| compound | space group | method | result |
|---|---|---|---|
| FrCuCl$_{2}$ | No. 63 | DFT-HSE06 | calculated bandgap energy 3.59 eV |
| C$_{7}$H$_{7}$LiO$_{4}$ | No. 14 | r²SCAN+rVV10 | electron effective mass along the b axis 2.4 m₀; m$_{e}$* (9° from [100]) 3.7 m₀; electron effective mass at 9° from the normal to the ab plane 16 m₀ |
| CePuH$_{2}$Br$_{4}$ | No. 187 | r²SCAN+rVV10 | spontaneous magnetization 0.36 T |
| Pd$_{6}$PtBi | No. 123 | DFT-r2SCAN | mean atomic volume 16.0 Å^3/atom |
| ZrCoIn5 | P4/mmm | DFT-r2SCAN | per-atom electron population of the occupied Zr(4d) states 3.3; centre of gravity of the occupied Zr 4d states with respect to the Fermi energy -2.36 eV; per-atom electron population of the occupied Co(3d) states 8.1; centre of gravity of the occupied Co 3d states with respect to the Fermi energy -1.52 eV; per-atom electron population of the occupied In(5s) states 1.0; centre of gravity of the occupied In 5s states with respect to the Fermi energy -6.29 eV |
| Mo$_{5}$B$_{2}$P | No. 140 | DFT-r2SCAN | real dielectric function ε$_{1}$(633 nm) -15; ε$_{2}$ at 633 nm 17 |
| Ca$_{2}$FeTaO$_{6}$ | No. 11 | r²SCAN+U | mean atomic volume 11.7 Å^3/atom |
| SrAg2MgCl6 | R3 | DFT-HSE06 | calculated bandgap energy 4.20 eV |
| Mg2Pt3Si5 | Cmc21 | DFT-r2SCAN | minimum Pt–Si interatomic distance 2.40 Å; minimum Mg–Pt interatomic distance 2.64 Å; minimum Mg–Si interatomic distance 2.76 Å |
| HfTeSe | No. 156 | r²SCAN+rVV10 | Se-site V$_{zz}$ 0.63 ×10²¹ V/m²; EFG asymmetry parameter η at the Se site 0.00 |
| USbS$_{4}$ | No. 12 | r²SCAN+rVV10 shifted to the HSE06 gap | calculated energy difference ΔE (absorption onset minus band gap) 0.27 eV; direct optical absorption onset E$_{onset}$ at 10 μm⁻¹ 2.47 eV; direct absorption coefficient at 589 nm 2.4 per μm; ideal PCE at 0.5 μm absorber thickness (direct transitions only) 22.8 % |
| LuBi2O4I | P4/mmm | DFT-r2SCAN | B$_{0}$ 75 GPa |
| Zr$_{6}$Mn$_{2}$Au | No. 71 | DFT-r2SCAN | Zr 4d partial density of states at the Fermi level per eV per Zr atom 0.96; Mn 3d partial density of states at the Fermi level per eV per Mn atom 0.41; Au 5d partial density of states at the Fermi level per eV per Au atom 0.12 |
| WMoBeB | No. 38 | DFT-r2SCAN | interband ε$_{2}$ at 3 eV 16; interband ε$_{2}$ at 5 eV 18 |
| Ca$_{5}$MnO$_{6}$ | No. 12 | r²SCAN+U | dE_g/dP -31.4 meV/GPa; calculated volumetric deformation potential of the energy gap 3.84 eV; calculated dE_g^dir/d ln V 3.86 eV; fractional change in magnetic moment per fractional change in volume 0.06; hydrostatic bulk modulus 122 GPa |
| K2NiF4-type Sr$_{2}$CoO$_{4}$ | - | r²SCAN+U | formation energy -2.27 eV per atom |
| Li2NiMnTi2O8 | C2/m | r²SCAN+U shifted to the HSE06 gap | static refractive index n(0) 2.18; high-frequency relative permittivity 4.74; refractive index n (λ = 589 nm) 2.27; long-wavelength birefringence 0.133; birefringence at 589 nm 0.156; Abbe number (ν$_{d}$) 16 |
| Ag$_{2}$NiSnF$_{8}$ | No. 10 | r²SCAN+U | 44 component of the elastic stiffness tensor in Voigt notation 10.2 GPa; 55 component of the elastic stiffness tensor in Voigt notation 32.5 GPa; 66 component of the elastic stiffness tensor in Voigt notation 7.2 GPa; 15 component of the elastic stiffness tensor in Voigt notation 9.7 GPa; 25 component of the elastic stiffness tensor in Voigt notation 5.7 GPa; 35 component of the elastic stiffness tensor in Voigt notation 8.9 GPa |
| Li$_{3}$Pd$_{3}$Al$_{2}$ | No. 160 | DFT-r2SCAN | calculated bandgap energy 0.00 eV |
| ZrRuZn2 | Pmmn | DFT-r2SCAN | interband ε$_{2}$ at 3 eV 21; interband ε$_{2}$ at 5 eV 9.1 |
| ordered Ba$_{0.5}$Sr$_{0.5}$PdIn | No. 164 | DFT-r2SCAN | interband ε$_{2}$ at 0.5 eV 63; interband ε$_{2}$ at 0.75 eV 33; interband ε$_{2}$ at 1 eV 23; interband ε$_{2}$ at 1.25 eV 21; interband ε$_{2}$ at 1.5 eV 14; interband ε$_{2}$ at 2 eV 6.1 |
| RbNaAgAs | No. 11 | r²SCAN+rVV10 | Rb-site V$_{zz}$ -2.85 ×10²¹ V/m²; EFG asymmetry parameter η at the Rb site 0.59; modulus of the rubidium nuclear quadrupole coupling e²Qq/h 9.20 MHz; maximum rubidium nuclear quadrupole resonance (NQR) frequency 4.86 MHz; Na-site V$_{zz}$ 0.72 ×10²¹ V/m²; EFG asymmetry parameter η at the Na site 0.16 |
| CaScAg$_{4}$ | No. 65 | DFT-r2SCAN | average partial charge on calcium by Bader partitioning 1.34 e; average partial charge on scandium by Bader partitioning 1.55 e; average partial charge on silver by Bader partitioning -0.72 e |
| Na$_{2}$CdPdF$_{6}$ | No. 14 | DFT-r2SCAN | electron effective mass along the b axis 2.7 m₀ |
| Na3PtF7 | Cm | DFT-r2SCAN | energy above the convex hull 59 meV/atom; atomisation energy per atom 3.73 eV per atom; volumetric mass density 4.41 g/cm3; formation energy per atom including spin-orbit coupling -2.377 eV per atom |
| PdPtGa | No. 62 | DFT-r2SCAN | D(E$_{F}$) 0.34 per eV per atom |
| NiSe$_{2}$O$_{5}$ | No. 15 | r²SCAN+U | Ni-site V$_{zz}$ -0.25 ×10²¹ V/m²; EFG asymmetry parameter η at the Ni site 0.36; modulus of the nickel nuclear quadrupole coupling e²Qq/h 0.975 MHz; maximum nickel nuclear quadrupole resonance (NQR) frequency 0.498 MHz; Se-site V$_{zz}$ -37.4 ×10²¹ V/m²; EFG asymmetry parameter η at the Se site 0.48 |
| Ti$_{2}$V$_{3}$C$_{4}$ | No. 12 | DFT-r2SCAN | Ti 3d partial density of states at the Fermi level per eV per Ti atom 0.58; V 3d partial density of states at the Fermi level per eV per V atom 0.73; C 2p partial density of states at the Fermi level per eV per C atom 0.086 |
| K2ReBr6 | C2/m | r²SCAN+rVV10 | electron effective mass along the b axis 0.97 m₀; m$_{e}$* along c 1.4 m₀ |
| Sc2Fe2In | C2/m | DFT-r2SCAN | D(E$_{F}$) 0.78 per eV per atom |
| Rb2MgTiS4 | I-4 | r²SCAN+rVV10 shifted to the HSE06 gap | direct optical absorption onset E$_{onset}$ at 1 μm⁻¹ 3.48 eV; calculated energy difference ΔE (absorption onset minus band gap) 0.01 eV; direct optical absorption onset E$_{onset}$ at 10 μm⁻¹ 3.63 eV; direct absorption coefficient at 589 nm 0.00 per μm; ideal PCE at 0.5 μm absorber thickness (direct transitions only) 1.3 % |
| NaSr$_{2}$LaTi$_{4}$O$_{12}$ | No. 111 | DFT-r2SCAN | Na-site V$_{zz}$ -0.31 ×10²¹ V/m²; EFG asymmetry parameter η at the Na site 0.00; modulus of the sodium nuclear quadrupole coupling e²Qq/h 0.776 MHz; maximum sodium nuclear quadrupole resonance (NQR) frequency 0.388 MHz; La-site V$_{zz}$ -8.64 ×10²¹ V/m²; EFG asymmetry parameter η at the La site 0.00 |